Computed values

compound, space group, theory, remark, formation energy [eV per atom], measured
Sn4SbAs2, I-42m, HSE06, doubtful: it includes the strain energy of another functional's geometry, 0.0, -
Cu4Mg2SiGeSe4S4, Amm2, PET-OMAD-S+D3(BJ) (machine-learned potential), -, -0.6, -
Pd3Rh4PtAg4, Cm, MACE-MPA-0 (machine-learned potential), -, 0.1, -
Pb3O4, Pbam, r2SCAN, -, -1.2, Pb3O4 (P42/mbc): formation enthalpy = -176 kcal/mol (298 K)